DFT results

GeSb2Te4, sheet
functional: PBE+SOC
remark: doubtful
work function: 5.0 eV

SnTiSe4, sheet
functional: PBE+SOC
work function: 5.7 eV